First-principles data

HSE06 predicts that Cu₂SnS₃ (C222) has a calculated least direct gap of 0.59 eV. r2SCAN predicts that Na₂S (P6₃/mmc) has a density of 2.15 g/cm³, an energy above competing phases of 97 meV/atom and a cohesive energy of 2.88 eV/atom. Measurements on Na2S (Fm-3m) find a density of 1.856 g/cm³ (293 K) and a cohesive energy of 204.7 kcal/mol (experimental atomization energy per formula unit). r2SCAN+rVV10 with independent particles and HSE06's gap, at 589 nm predicts that Ca₂HfO₄ (P2₁/c) (gap: HSE06, wavelength: 589, thickness: 500) has a refractive index at 589 nm, if that lies below the direct gap of 1.91 and a birefringence at 589 nm, if that lies below the direct gap of 0.035. r2SCAN+rVV10 gives GdTcO₄I₂ (I-4m2) a volume of 24.4 Å³ per atom. r2SCAN gives SrPdO3 (Pnma) a calculated least direct gap of 0.41 eV. r2SCAN+U+rVV10 predicts that VWCl₆ (P-31m) has a largest atomic moment of 1.91 μB, a magnetisation of 0.00 T and a lead of parallel spins over the best other order of -8.6 meV per magnetic atom. r2SCAN gives TiMn₂Fe₄Al₄Si₂ (Immm) a formation energy of -0.34 eV per atom. r2SCAN gives Fe₂CoAs (F-43m) a formation energy of -0.01 eV per atom. r2SCAN predicts that Zr₃FeCo₄ (Im-3m) has a density of 7.69 g/cm³, an energy above competing phases of 117 meV/atom, a cohesive energy of 5.26 eV/atom and a states at Fermi level of 0.50 per eV per atom. r2SCAN gives WTc₃ (P6₃/mmc) a volume of 14.7 Å³ per atom. r2SCAN predicts that Pr₂MgO₄ (Pbam) has a density of 6.23 g/cm³ and an energy above competing phases of 158 meV/atom. PBE predicts that monoclinic BiCrO₃ has a formation energy of -1.54 eV per atom.